Computed values

According to DFT (LDA), the (110) surface of PdCrO4 (I41md) (4.5 Å film) has an EA of 6.43 eV. According to DFT-r2SCAN, a (001)-oriented Ba4SiCl4 surface (C2/m) (9.7 Å film) has an EA of 2.08 eV. According to DFT-r2SCAN, the (001) surface of CaScCuSe3 (P21/m) (16.9 Å film) has an EA of 4.36 eV. At the DFT-PBEsol level, the (110) surface of CsAuC2 (P4/mmm) (6.7 Å film) shows an EA of 2.62 eV. According to DFT-HSE06, the (11-20) surface of Sc4C2SSe (P-6m2) (3.4 Å film) has an EA of 2.53 eV. At the DFT-PBEsol level, a (110)-oriented chalcopyrite BeGeN2 surface (7.4 Å film) shows an EA of 4.14 eV. According to vdW-DF2, a (11-20)-oriented Sn2Pb3STe4 surface (R3m) (4.4 Å film) has an EA of 3.96 eV. According to DFT-r2SCAN, a (100)-oriented SnCrO4 surface (I-4m2) (5.7 Å film) has an EA of 5.43 eV. According to DFT-HSE06, a nanosheet of SnCl2 (C2/m) (2 layers) has an EA of 3.50 eV. According to DFT-HSE06, a (11-20)-oriented Li2Ba2SbBi surface (P-6m2) (9.8 Å film) has an EA of 2.28 eV. According to DFT-PBEsol, the (010) surface of La2YScO6 (P21/c) (11.8 Å film) has an EA of 2.01 eV. According to HSEsol, the (100) surface of Mg2CdZn2S5 (I-4m2) (5.9 Å film) has an EA of 3.30 eV. According to DFT-r2SCAN, the (10-10) surface of SiSn (P-3m1) (11.0 Å film, hydrogen-capped) has an EA of 3.67 eV. According to DFT-r2SCAN, a (11-20)-oriented Ag2Ba2AsSb surface (P-6m2) (9.4 Å film) has an EA of 2.81 eV. At the HSE12s level, a nanosheet of CdVI4 (C2/m) (1 layer) shows an EA of 3.88 eV. At the DFT-PBEsol level, a (010)-oriented InSb3Se6 surface (P2_1/m) (4.1 Å film) shows an EA of 3.89 eV.